Calculated properties

Calculations on MnGe(SO4)3 (R3c) with r²SCAN+U yield an atomic volume of 12.8 A^3/atom.

Calculations on Au3BiSb (P-1) with DFT (r2SCAN) yield an atomic volume of 22.6 A^3/atom.

With DFT (r2SCAN), we obtain for TaMn2Pd8 (C2/m) an atomic volume of 15.0 A^3/atom.

Calculations on RbZrS2F (P21/m) with r²SCAN+rVV10 yield an atomic volume of 24.4 A^3/atom.

Calculations on Ti4Ru3Rh (Pmmm) with DFT (r2SCAN) yield an atomic volume of 14.5 A^3/atom.

With r²SCAN+rVV10, we obtain for K2TcBr2Cl4 (C2/m) an atomic volume of 27.2 A^3/atom.

With r²SCAN+rVV10, we obtain for K3SeF (Pm-3m) an atomic volume of 25.8 A^3/atom.

With r²SCAN+rVV10, we obtain for CsRb3Na2I6 (C2/m) an atomic volume of 44.6 A^3/atom.

Calculations on Ta3MnAl2C (Fd-3m) with DFT (r2SCAN) yield an atomic volume of 14.1 A^3/atom.

Calculations on W2Mn5SiB2 (P4/mbm) with DFT (r2SCAN) yield an atomic volume of 10.6 A^3/atom.

Calculations on Pt3Zn2Al (P-3m1) with DFT (r2SCAN) yield an atomic volume of 14.2 A^3/atom.

Calculations on MgZr2Rh3 (P4/mmm) with DFT (r2SCAN) yield an atomic volume of 16.9 A^3/atom.

Calculations on MnNi4Ir (Cmmm) with DFT (r2SCAN) yield an atomic volume of 11.7 A^3/atom.

With r²SCAN+rVV10, we obtain for CsKTcI6 (P312) an atomic volume of 48.9 A^3/atom.

With DFT (r2SCAN), we obtain for Ca3Pt2As4 (C2/m) an atomic volume of 21.7 A^3/atom.

Calculations on ScPdSn4 (I4/mcm) with DFT (r2SCAN) yield an atomic volume of 23.3 A^3/atom.